Calculations on Al2TeSe [P63mc] with HSE06+D3 yield a theoretical E_g (direct) of 2.264 eV.
With DFT (PBEsol), we obtain for Au1 Ba1 Sc1 Te3 [Cmcm, no. 63] (under biaxial strain of -0.8% in the (001) plane) a volume per atom of 28.7 Å³/atom.
With SCAN, we obtain for PtAl2 [I4/mmm] a mean density of states in a window of roughly ±0.2 eV centred on E_F of 0.219 states/eV per atom and an average electron speed at the Fermi level of 9.787 10⁵ m/s.
With DFT (PBEsol), we obtain for Pt2 Pu1 Si2 [P4/nmm, no. 129] (under biaxial strain of +1% in the (001) plane) (remark: not the ground state) a volume per atom of 17.2 Å³/atom.
Calculations on Al5 Nb1 Ti2 [I4/mmm, no. 139] with HSEsol yield a theoretical band gap of 0.00 eV.
With BEEF-vdW, we obtain for C5RuSe5 [C2/c] (at 4 GPa) a directionally averaged hole effective mass (harmonic mean) of 0.956 m_0.
With DFT (r2SCAN), we obtain for Br4 Cs1 Cu2 Tl1 [I222, no. 23] a ρ of 4.671 g cm⁻³, a ⟨d_NN⟩ of 2.551 Å, a unit-cell edge length a of 7.859 Å, a cell length b of 8.413 Å, a c of 8.430 Å and an average first-shell bond length around the Br site of 2.259 Å.
With revTPSS, we obtain for Al2 Se1 Te1 Zr2 [P4mm, no. 99] (under biaxial strain of +1% in the (110) plane) a mean density of states in a window of roughly ±0.2 eV centred on E_F of 0.674 states/eV per atom, a strain energy of 1.497 meV atom⁻¹ and an average in-plane stress (σ_xx + σ_yy)/2 (tensile > 0) of 1.044 GPa.
With HISS, we obtain for Fe1 Ge1 Re1 Rh1 [F-43m, no. 216] (remark: doubtful: the cell is unstable against strain in DFT) a bulk elastic modulus of 218 GPa.
Calculations on Ga1 Nb1 O4 [C2/m, no. 12] ((001) in-plane biaxial strain of +4.5%, no out-of-plane cell relaxation) with DFT (PBEsol) yield a strain energy of 55.09 meV atom⁻¹ and an average in-plane stress (σ_xx + σ_yy)/2 (tensile > 0) of 14.16 GPa.
Calculations on F1 O1 Sc1 [Pmmn, no. 59] with evGW@r2SCAN yield a theoretical band gap of 8.89 eV.
With DFT (r2SCAN), we obtain for ZrTiSn2Se2 [P4mm] (at 3 GPa) a ΔV/V_0 of -2.844 %.